PBEsol predicts that TaV2Ru (F-43m) has an electron-phonon resistivity at 300 K of 9.0 μΩ-cm.

PBEsol predicts that Mg<sub>4</sub>Hg<sub>2</sub>Se<sub>4</sub>TeS (Cm, #8) has a lowest zone-center optical phonon frequency (negative if imaginary) of 22.41 cm^-1.

PBEsol predicts that NiAu<sub>2</sub>In (P4/mmm, #123) (cell parameters taken from PdAu<sub>2</sub>In) has a ρ × λ (directional average) of 9.348 10⁻¹⁶ Ω m², a resistivity–mean free path product in the basal plane of 9.215 10⁻¹⁶ Ω m² and a c-axis resistivity–mean free path product of 9.627 10⁻¹⁶ Ω m².

r2SCAN+SOC gives Mg2Sc2Au4B (I4/mmm) a ΔH<sub>f</sub> of -0.42 eV/atom.

PBEsol gives Ti<sub>6</sub>CSb<sub>2</sub> (P-62m, #189) a ΔH<sub>f</sub> of -0.54 eV/atom.

r2SCAN predicts that ScNi<sub>2</sub>P<sub>2</sub> (P-3m1, #164) has a ΔH<sub>f</sub> of -0.99 eV/atom.

HSE06 gives MgHg<sub>2</sub>Be<sub>2</sub>S<sub>5</sub> (Imm2, #44) a volume of 20.1 Å³ per atom.

r2SCAN gives S1 Se1 Sn4 Te2 (R-3m) (3 GPa) a lowest zone-center optical phonon frequency (negative if imaginary) of -27.88 cm^-1.

r2SCAN predicts that Ca<sub>2</sub>MgN<sub>2</sub> (Cc, #9) has an average bond length from Ca to its 4 closest atoms of 2.418 Å and an average bond length from Mg to its 4 closest atoms of 2.343 Å.

PBEsol gives CuTi2B2 (Cmmm) (remark: without LO-TO splitting) an ω<sub>max</sub>(Γ) of 859 cm^-1.

r2SCAN gives HfTiMoCo (P4mm, #99) a ΔH<sub>f</sub> of -0.19 eV/atom.

PBEsol predicts that ZnCuSi (F-43m, #216) has a ΔH<sub>f</sub> of 0.07 eV/atom.

r2SCAN+rVV10 predicts that GaGeSbSe<sub>4</sub> (R3m, #160) has a D(E) averaged from about 0.2 eV below to about 0.2 eV above E<sub>F</sub> of 0.144 states/eV per atom.

LDA gives BaAu<sub>2</sub>P<sub>4</sub> (Fddd, #70) (-1% equibiaxial strain in (010)) (remark: doubtful: the gap is so narrow that the bands may be crossed or inverted) a calculated energy gap of 0.07 eV.

MS2 predicts that Sr<sub>2</sub>AuAg (P4/mmm, #123) has a D(E) averaged from about 0.2 eV below to about 0.2 eV above E<sub>F</sub> of 0.718 states/eV per atom and an average electron speed at the Fermi level of 5.300 10⁵ m/s.

HISS gives Li3Cl2At (Imm2) a Debye temperature from elastic wave velocities of 173.3 K.

G0W0+BSE gives AlGeO<sub>3</sub> (P-31m, #162) (at p = 5 GPa) a refractive index at λ = 589 nm from the Bethe–Salpeter equation of 1.806.

BEEF-vdW predicts that NiWSe<sub>4</sub> (P2/c, #13) has a volume of 20.0 Å³ per atom.

PBEsol gives Ti<sub>2</sub>Mo<sub>2</sub>Ru (I4/mmm, #139) (remark: without LO-TO splitting) an ω<sub>max</sub>(Γ) of 336 cm^-1.

HSE06 predicts that SrZn<sub>2</sub>In (F-43m, #216) (cell parameters taken from SrMg<sub>2</sub>In) has a lowest zone-center optical phonon frequency (negative if imaginary) of 38.99 cm^-1.

HSE06 gives BaNi4O8 (R-3m) a magnetic moment of 0.15 μB per atom.

HSE06 gives Ni2PdIrGe2 (P4mm) a volume of 13.1 Å³ per atom.

PBEsol predicts that CaScZn<sub>4</sub> (F-43m, #216) has a D(E) averaged from about 0.2 eV below to about 0.2 eV above E<sub>F</sub> of 0.491 states/eV per atom, a Voigt–Reuss–Hill shear modulus of 45.10 GPa, a Young's modulus (Voigt–Reuss–Hill average) of 111.9 GPa, a second-order elastic constant C<sub>11</sub> of 124.1 GPa, a second-order elastic constant C<sub>12</sub> of 45.91 GPa and a second-order elastic constant C<sub>44</sub> of 49.62 GPa.

r2SCAN gives HfLiZn (P-6m2, #187) a D(E) averaged from about 0.2 eV below to about 0.2 eV above E<sub>F</sub> of 0.552 states/eV per atom, an average electron speed at the Fermi level of 3.884 10⁵ m/s, a free-carrier plasma energy averaged over all directions of 4.459 eV, an intraband plasma energy for polarisation parallel to the basal plane of 2.678 eV, a ħω_p,c of 6.731 eV and a ρ × λ (directional average) of 12.48 10⁻¹⁶ Ω m².

PBEsol gives zirconium germanate (Cmmm, #65) an electron effective mass m* of 0.37 m₀.

TM predicts that Mg2ZnN2 (I4/mmm) (-1% uniaxial strain along [100]) has a strain energy E<sub>s</sub> of 1.052 meV/atom and a uniaxial stress σ (positive in tension) of -2.647 GPa.

r2SCAN gives TiNbN (P4/nmm, #129) a volume of 12.8 Å³ per atom.

EAM (force field) gives CuAl2-type Ta<sub>2</sub>Ni a highest Gamma-point phonon wavenumber of the calculated cell of 301.0 cm^-1.

LDA predicts that ordered IrIn<sub>0.5</sub>Ga<sub>0.5</sub> (P4/mmm, #123) has a bulk modulus of 225 GPa.

AM05 gives AgCdAsS<sub>4</sub> (I-4, #82) an electron effective mass m* of 0.22 m₀.

SevenNet-0 (machine-learned potential) gives Al3BN4 (P-43m) (remark: without LO-TO splitting) an ω<sub>max</sub>(Γ) of 751 cm^-1.

PBEsol gives Ga<sub>3</sub>InN<sub>3</sub>As (P3m1, #156) a lowest zone-center optical phonon frequency (negative if imaginary) of 29.39 cm^-1.